Calculated properties

Task: estimate the r²SCAN result for BaZn₂GaSn (space group I4mm, no. 107).
Answer: avg. Bader vol. (Ba) 26.9 Å³, avg. Bader vol. (Zn) 19.4 Å³, avg. Bader vol. (Ga) 22.6 Å³ and avg. Bader vol. (Sn) 30.8 Å³

Q: What does r²SCAN give for Rb₂W₂O₃(O₂)₄·3H₂O (space group P-1, no. 2)?
A: The avg. Bader vol. (Rb) is 25.8 Å³, the avg. Bader vol. (W) is 9.1 Å³, the avg. Bader vol. (O) is 15.2 Å³ and the avg. Bader vol. (H) is 1.9 Å³.

Q: What does r2SCAN+U give for LaYMo₂O₈ (space group I-4, no. 82)?
A: The avg. Bader vol. (La) is 17.1 Å³, the avg. Bader vol. (Y) is 12.2 Å³, the avg. Bader vol. (Mo) is 11.0 Å³ and the avg. Bader vol. (O) is 13.5 Å³.

Q: What does r2SCAN+rVV10 give for C₁₅H₁₆N₂O₃ (space group P-1, no. 2)?
A: The avg. Bader vol. (C) is 9.5 Å³, the avg. Bader vol. (H) is 6.4 Å³, the avg. Bader vol. (O) is 16.0 Å³ and the avg. Bader vol. (N) is 11.4 Å³.

Q: What does r²SCAN give for L10 FePd?
A: The avg. Bader vol. (Fe) is 11.1 Å³ and the avg. Bader vol. (Pd) is 16.3 Å³.

Q: What does r2SCAN+rVV10 give for MgGeS₃ (space group C2/m, no. 12)?
A: The avg. Bader vol. (Mg) is 6.2 Å³, the avg. Bader vol. (Ge) is 13.1 Å³ and the avg. Bader vol. (S) is 30.2 Å³.

Task: estimate the r2SCAN+rVV10 result for Ta₂Sb₅S₁₂ (space group C2/m, no. 12).
Answer: avg. Bader vol. (Ta) 12.2 Å³, avg. Bader vol. (Sb) 21.3 Å³ and avg. Bader vol. (S) 26.4 Å³

Task: estimate the r2SCAN+rVV10 result for SrSnSb (space group Cmcm, no. 63).
Answer: avg. Bader vol. (Sr) 22.1 Å³, avg. Bader vol. (Sn) 32.4 Å³ and avg. Bader vol. (Sb) 47.5 Å³

Q: What does r²SCAN give for Ba₄BiSbO₈ (space group Cmmm, no. 65)?
A: The avg. Bader vol. (Ba) is 24.9 Å³, the avg. Bader vol. (Bi) is 15.9 Å³, the avg. Bader vol. (Sb) is 9.0 Å³ and the avg. Bader vol. (O) is 15.4 Å³.

Q: What does r2SCAN+rVV10 give for C₁₈H₁₄HgN₄S₂ (space group P-1, no. 2)?
A: The avg. Bader vol. (Hg) is 23.7 Å³, the avg. Bader vol. (C) is 10.5 Å³, the avg. Bader vol. (N) is 12.9 Å³, the avg. Bader vol. (H) is 6.1 Å³ and the avg. Bader vol. (S) is 28.6 Å³.

Q: What does r²SCAN give for TaCuAu₄ (space group P4/mmm, no. 123)?
A: The avg. Bader vol. (Ta) is 14.1 Å³, the avg. Bader vol. (Cu) is 10.8 Å³ and the avg. Bader vol. (Au) is 18.5 Å³.

Q: What does r²SCAN give for Mg2CdS3 (space group Fdd2)?
A: The avg. Bader vol. (Mg) is 6.4 Å³, the avg. Bader vol. (Cd) is 20.6 Å³ and the avg. Bader vol. (S) is 36.0 Å³.